Task: estimate the SevenNet-l3i5 (machine-learned potential) result for SnSi3 (space group Fmm2) (+1.5% biaxial (010) strain at constant perpendicular cell length).
Answer: E_strained − E_unstrained 4.786 meV/atom and average in-plane stress (σxx + σyy)/2 (tensile > 0) 1.964 GPa

Q: What does MACE-MPA-0 (machine-learned potential) give for fcc Co ((110)-plane biaxial strain: +0.5%)?
A: The E_strained − E_unstrained is 0.689 meV/atom and the average in-plane stress (σxx + σyy)/2 (tensile > 0) is 2.007 GPa.

Q: What does MACE-MPA-0 (machine-learned potential) give for LuScTa2O8 (space group C2) (-3% biaxial strain in the (001) plane)?
A: The E_strained − E_unstrained is 16.84 meV/atom and the average in-plane stress (σxx + σyy)/2 (tensile > 0) is -8.046 GPa.

Q: What does Stillinger-Weber (force field) give for GaN (uniaxial [11-20] strain of -0.5%)?
A: The E_strained − E_unstrained is 0.252 meV/atom and the tension-positive uniaxial stress is -1.402 GPa.

Q: What does SevenNet-l3i5 (machine-learned potential) give for Li2TaNbO6 (space group R-3) (+4.5% biaxial strain in the (0001) plane, other dimensions held)?
A: The E_strained − E_unstrained is 36.27 meV/atom and the average in-plane stress (σxx + σyy)/2 (tensile > 0) is 10.06 GPa.

Q: What does SevenNet-l3i5 (machine-learned potential) give for VFeO3 (space group R3c) ((0001)-plane biaxial strain: -3%)?
A: The E_strained − E_unstrained is -8.527 meV/atom and the average in-plane stress (σxx + σyy)/2 (tensile > 0) is -3.985 GPa.

Task: estimate the PET-OMat-S+D3(BJ) (machine-learned potential) result for AlGaInN3 (space group Cm) ((001)-plane biaxial strain: +1.5%).
Answer: E_strained − E_unstrained 4.872 meV/atom and average in-plane stress (σxx + σyy)/2 (tensile > 0) 4.111 GPa

Q: What does GFN1-xTB (tight binding) give for Ga5AlP3As3 (space group Pm) (+3.6% biaxial strain in the (010) plane)?
A: The E_strained − E_unstrained is 22.65 meV/atom and the average in-plane stress (σxx + σyy)/2 (tensile > 0) is 4.223 GPa.

Task: estimate the rSCAN result for CuAu-ordered Ga2AsP ((001)-plane biaxial strain: +3%).
Answer: E_strained − E_unstrained 15.56 meV/atom and average in-plane stress (σxx + σyy)/2 (tensile > 0) 3.730 GPa

Task: estimate the GFN1-xTB (tight binding) result for HfTi3N4 (space group Cmmm) (+1% biaxial strain in the (001) plane).
Answer: E_strained − E_unstrained 2.674 meV/atom and average in-plane stress (σxx + σyy)/2 (tensile > 0) 3.922 GPa

Task: estimate the PBEsol result for PbSi3C4 (space group P3m1) (uniaxial [11-20] strain of +1.5%).
Answer: E_strained − E_unstrained 2.802 meV/atom and tension-positive uniaxial stress 4.972 GPa

Task: estimate the PET-OMat-S (machine-learned potential) result for TiZrO4 (space group Pmn21) (+6.75% shear, axes [100] and [010]).
Answer: E_strained − E_unstrained 4.967 meV/atom and stress in shear 1.249 GPa

Q: What does SevenNet-0+D3(BJ) (machine-learned potential) give for BiSb3SeTe5 (space group Cm) (-4.5% biaxial (100) strain at constant perpendicular cell length)?
A: The E_strained − E_unstrained is 42.54 meV/atom and the average in-plane stress (σxx + σyy)/2 (tensile > 0) is -5.443 GPa.

Task: estimate the MACE-MPA-0 (machine-learned potential) result for NbTa2HfO8 (space group Imm2) (+1.6% biaxial (100) strain at constant perpendicular cell length).
Answer: E_strained − E_unstrained 10.88 meV/atom and average in-plane stress (σxx + σyy)/2 (tensile > 0) 8.532 GPa

Task: estimate the PET-OMat-S (machine-learned potential) result for NbScC2 (space group R-3m) ((11-20)-plane biaxial strain: -1%).
Answer: E_strained − E_unstrained 3.648 meV/atom and average in-plane stress (σxx + σyy)/2 (tensile > 0) -4.968 GPa

Q: What does Stillinger-Weber (force field) give for Cd7SSe2Te4 (space group Cm) ((001)-plane biaxial strain: +1.6%)?
A: The E_strained − E_unstrained is 3.638 meV/atom and the average in-plane stress (σxx + σyy)/2 (tensile > 0) is 1.178 GPa.